Computed values

formula	space group	system	theory	remark	result
Ru2IrNi	P2/m	at 10 GPa	DFT (PBEsol)	-	lattice constant a 4.472 Å; unit-cell parameter b 2.629 Å; unit cell dimension c 4.519 Å; mass density 14.98 g/cm3; mean nearest-neighbour distance 2.594 Å; shortest center-to-vertex distance in the Ni coordination polyhedron 2.594 Å
β-Ge3N4	P63/m	+1.5% biaxial strain in the (0001) plane, other dimensions held	DFT (PBE)	doubtful: it includes the strain energy of another functional's geometry	E_strain -11.35 meV/atom
W2MnB2	P4/mbm	-	r2SCAN meta-GGA	doubtful: it includes the strain energy of another functional's geometry	E_form -0.41 eV per atom
Y3Sc4N7	Cm	-3% biaxial strain in the (001) plane, other dimensions held	SevenNet-l3i5 (machine-learned potential)	-	E_strain 33.63 meV/atom; mean in-plane normal stress in the tension-positive convention -14.68 GPa